Task: estimate the MACE-MPA-0+D3(BJ) (machine-learned potential) result for a neutral Cd interstitial in Cd5B3O9Cl (Cm) (36-atom cell, from the pure elements).
Answer: defect formation enthalpy ΔHf 3.1 eV

Task: estimate the HISS result for the Lu(Ta) defect in wolframite-type ScTaO4 (1/4 substitution).
Answer: calculated maximum bandgap in the neighbourhood of the Fermi energy 3.455 eV, calculated energy gap between occupied and unoccupied states 2.518 eV, total spin magnetic moment of the cell 2 μ_B and maximum spin magnetic moment on a single atom 0.823 μ_B